First-principles data

Crystal & System & Theory & Adsorption-induced deformation energy of the surface [eV] & ΔE_def of the adsorbate [eV] & Interaction energy between the distorted adsorbate and distorted surface [eV] & non-local dispersion part of the adsorption energy [eV] & Adsorption-induced change in zero-point energy [eV] & Largest harmonic wavenumber of the adsorbed species [1/cm] \\
\hline
H2 on NH2/H-terminated Si(100)-(2×1), one of each per dimer, with the NH2 groups all on one side of the dimer row & 0.85 intact molecules per nm² & r2SCAN+rVV10 & 0.00 & 0.00 & -0.06 & -0.03 & 0.06 & 4356 \\